Simulation summary

formula; symmetry; case; method; remark; result
Rh5Ge3; Pbam; r2SCAN structure, axes c < a < b; DFT-HSE06; -; specific Sharvin conductance, (111) plane 0.390 ×10¹⁵ S/m²
Pt5AgP; P4/mmm; r2SCAN structure; LAK; the lattice has imaginary phonons at 295 K in one or more functionals; "specific Sharvin conductance, (001) plane 0.805 ×10¹⁵ S/m²; specific Sharvin conductance, (100) plane 0.798 ×10¹⁵ S/m²; specific Sharvin conductance, (110) plane 0.797 ×10¹⁵ S/m²; specific Sharvin conductance, (101) plane 0.818 ×10¹⁵ S/m²; specific Sharvin conductance, (111) plane 0.797 ×10¹⁵ S/m²"
AuCu3-type LuGa3; -; -; LAK; not checked against measurements; "specific Sharvin conductance, (001) plane 0.813 ×10¹⁵ S/m²; specific Sharvin conductance, (110) plane 0.814 ×10¹⁵ S/m²; specific Sharvin conductance, (111) plane 0.797 ×10¹⁵ S/m²; orientation-averaged ballistic conductance per unit area 0.813 ×10¹⁵ S/m²"
ScNi; Pm-3m, #221; r2SCAN lattice parameters and atomic positions; DFT-HSE06; -; "specific Sharvin conductance, (001) plane 0.923 ×10¹⁵ S/m²; specific Sharvin conductance, (110) plane 1.05 ×10¹⁵ S/m²; specific Sharvin conductance, (111) plane 1.11 ×10¹⁵ S/m²"
Li2AuSn2; I4_1/amd, #141; r2SCAN lattice parameters and atomic positions; r²SCAN + SOC; -; "specific Sharvin conductance, (001) plane 0.297 ×10¹⁵ S/m²; specific Sharvin conductance, (100) plane 0.385 ×10¹⁵ S/m²; specific Sharvin conductance, (110) plane 0.383 ×10¹⁵ S/m²; specific Sharvin conductance, (101) plane 0.383 ×10¹⁵ S/m²; specific Sharvin conductance, (111) plane 0.383 ×10¹⁵ S/m²"
IrGe; Pnma; r2SCAN structure, axes b < a < c; r²SCAN + SOC; -; "specific Sharvin conductance, (001) plane 0.593 ×10¹⁵ S/m²; specific Sharvin conductance, (100) plane 0.476 ×10¹⁵ S/m²; specific Sharvin conductance, (010) plane 0.768 ×10¹⁵ S/m²; specific Sharvin conductance, (110) plane 0.719 ×10¹⁵ S/m²; specific Sharvin conductance, (101) plane 0.507 ×10¹⁵ S/m²; specific Sharvin conductance, (011) plane 0.759 ×10¹⁵ S/m²"
Mg3Pt2Al; Fd-3m, #227; r2SCAN lattice parameters and atomic positions; DFT-HSE06; -; "specific Sharvin conductance, (001) plane 0.394 ×10¹⁵ S/m²; specific Sharvin conductance, (110) plane 0.413 ×10¹⁵ S/m²; specific Sharvin conductance, (111) plane 0.399 ×10¹⁵ S/m²"
SrAu3In3; Pmmn, #59; r2SCAN-relaxed structure, a < b < c; r²SCAN + SOC; -; specific Sharvin conductance, (111) plane 0.426 ×10¹⁵ S/m²